Computed values

formula & space group & system & method & remark & result \\
\hline
reaction Zr(CH3)2Cp2* → Zr(cyclo[CCHCHCHCH])(CH3)2(Cp)* + H* on Al-terminated D023-ZrAl3(110) & - & - & optB88-vdW//rev-vdW-DF2 & this method puts whole depositions too far uphill & reaction energy (each species adsorbed separately) -0.39 eV \\
LaCl₃(s) & P63/m & etch reaction LaCl3(s) + 2 THF(g) → LaCl3(THF)2(g) & rev-vdW-DF2//r2SCAN+rVV10 & only r2SCAN+rVV10 has a lab check's verdict & overall reaction energy per atom removed 0.92 eV \\
Si3N4 on the polar faces of Al0.25Ga0.75N & - & Ga atom (bonded to 1 H at 1.86 Å and 4 N at 1.97 to 2.02 Å; bonded to the added H; 5.8 Å into the Al0.25Ga0.75N from the interface at the metal face (0001) of Al0.25Ga0.75N) at interstitial H (charge -1; 5.1 Å into the Al0.25Ga0.75N from the interface at the metal face (0001) of Al0.25Ga0.75N) in a stack & HSE06 & one small model of the interface & intrinsic-atomic-orbital (IAO) charge of Ga (ground state) 0.82 e \\
HfO2 & Pca21 & interstitial O next to interstitial O, charge +2, at a 3-fold site of O, C1 symmetry, atom: the O with the shortest nearest-neighbour distance of the defect's 3, with 1 O and 4 Hf as neighbours & r2SCAN & - & on-site force constant (stiffest axis, with all other atoms held) 34.0 eV/Å²; on-site force constant (middle axis, with all other atoms held) 14.0 eV/Å²; on-site force constant (softest axis, with all other atoms held) 5.17 eV/Å² \\
the reaction MoN(PF3)* → MoN* + PF3* on Mo/N-terminated β-Mo2N(001) & - & - & harmonic transition-state theory on optB88-vdW//rev-vdW-DF2 & the same calculation in rev-vdW-DF2 missed its lab check on barriers; no saddle was found on the path & log10 of the backward rate constant in s⁻¹ (300 °C, per site at unit coverages) 11.2 \\
reactant complex of the gas-phase reaction Zr(N(CH3)2)4 + C6H5OH → Zr(OC6H5)(N(CH3)2)3 + HN(CH3)2 & - & singlet; second reactant: a molecular model of a phenolic hydroxyl; surface modeled: an oxidised carbon mask, or a resist & r2SCAN-D4//ωB97X-D3(BJ) & not checked against measurements & enthalpy at 298 K relative to the separated reactants -46.0 kJ/mol \\
amorphous In-Ga-Zn-O (In:Ga:Zn = 1:1:4) & - & O atom (bonded to 3 Zn at 1.90 to 1.94 Å), defect-free quenched configuration #5 & LAK on r2SCAN geometries & such values missed their lab check; a learned potential made the glass & quadrupole coupling C_Q of ¹⁷O 3.38 MHz \\
gallium zinc oxide (amorphous, 1 Ga per 2 Zn) & - & Zn atom (bonded to 4 O; to 3 O without the defect; 3.23 Å from the defect) at interstitial H (charge -1; as a hydroxyl; nearest metals Zn at 2.4 Å, Zn at 2.5 Å, Zn at 2.6 Å, Zn at 2.6 Å and Ga at 3.2 Å) & r2SCAN & not checked against measurements; a learned potential made the glass; metals trap two of the electrons, and in HSE06 such forms are almost never as stable as charge +1; includes a lasting rearrangement of the glass; without the cell's charged background, about 0.2 eV higher per unit of positive charge; with the core hole its sign may differ & initial-state Zn 1s binding-energy shift (relative to its element's mean in the defect-free film) 0.20 eV; initial-state Zn 1s binding-energy shift (relative to the same atom without the defect) -0.39 eV \\